Simulation summary

According to PBEsol on r2SCAN geometries, an Ir-for-Ni substitution in nickel silicide (NiSi2) [#225] (rich limits set by the pure elements or spontaneous vacancies, ignoring other compounds) (remark: not checked against measurements) has a defect formation energy of dissolved Ir, Ni-rich chemical potentials, bulk Ir reference of -0.55 eV and a defect formation energy of dissolved Ir, Si-rich chemical potentials, bulk Ir reference of -1.90 eV.

At the ωB97M-V//ωB97X-D3(BJ) level, the homogeneous gas reaction AlH(CH3)2 + SiHCl → Al(SiH2Cl)(CH3)2 (bond insertion) shows an enthalpy of reaction at 298 K of -176.5 kJ/mol, a Δ_rG(100 °C, 1 bar) of -117.4 kJ/mol, a Δ_rG(200 °C, 1 bar) of -100.9 kJ/mol, a Δ_rG(300 °C, 1 bar) of -84.5 kJ/mol and a Δ_rG(400 °C, 1 bar) of -68.1 kJ/mol.

According to RPBE//r2SCAN+rVV10, the etch step (*C)2(*CH)CH + Br(g) → (*C)2(*CH)C• + HBr(g) (Br• taking H) on diamond(100)-(2×1):H, one H on each dimer atom (1.01 nm² cell) (remark: not checked against measurements; the gas has taken charge in one state, which semilocal DFT tends to put too low; without the halogen atom's spin-orbit coupling) has a ΔE_ads before reaction (negative if bound) of -0.52 eV.

At the r²SCAN level, HfO2:Ba,Nb (6.25 and 12.5 cat%, respectively) in the monoclinic P21/c phase (stress-free, one quasi-random Hf26Nb4Ba2O64 cell) shows a mean static relative permittivity at constant strain of 20.9, a lowest principal clamped static permittivity ε^S of 16.7, a second-largest principal static permittivity at constant strain of 21.6 and an ε_max^S (static, largest principal value) of 24.5.

According to LAK on r2SCAN geometries, an O atom (bonded to 3 Ga and 1 Zn; 2.88 Å from the defect) at interstitial H (charge +1; as a hydroxyl; nearest metals Ga at 2.4 Å, Ga at 2.4 Å, Ga at 2.6 Å, Ga at 2.9 Å and Ga at 2.9 Å) in non-crystalline Ga-Zn oxide of metal composition Ga:Zn = 2:1 (remark: such values missed their lab check; a learned potential made the glass; includes a lasting rearrangement of the glass) has an electric quadrupole coupling constant C_Q of the O-17 nucleus of -2.94 MHz.

At the HSE06-D3(BJ)//r2SCAN+rVV10 level, the reaction CH3* + H* → CH4(g) (recombinative desorption) at two bonded surface atoms (Al-CH3 and As-H) on otherwise clean AlAs(110) (1.36 nm² cell) (remark: r2SCAN+rVV10 missed its lab check on barriers; a higher saddle may lie on the way) shows a barrier height ΔE‡ of 1.43 eV and an E(TS) − E(adsorbed products) of 1.56 eV.

According to PBE0-D3(BJ)/SMD//B3LYP-D4, the formation of Zr(OH)3(OC(O)(CH3)) and Zr(OH)4 from Zr(OH)3(OZr(OH)3) and CH3COOH in water (undissociated molecules at 1 mol/L in pure water, no explicit solvent) (remark: checked against only a few measurements) has a free-energy change ΔG from reactants to products at 25 °C of 10.5 kJ/mol.

At the PBEsol on HSE06 geometries level, an Al–Ti defect pair (Al_Hf–Ti_Hf) in hafnium oxide (HfO2) [#29] (charge 0, spin 1/2, about C1 symmetry, nucleus: Al with 6 O at 1.88 to 2.03 Å, part of the defect, 1.88 Å from the atom with the most spin) (remark: a lower, rearranged state exists; the electron may be partly the host's own; the isotropic part lacks core polarization) shows a ²⁷Al Fermi contact coupling A_iso of -25.6 MHz and a ²⁷Al anisotropic hyperfine constant b (A∥ = a + 2b) of 1.04 MHz.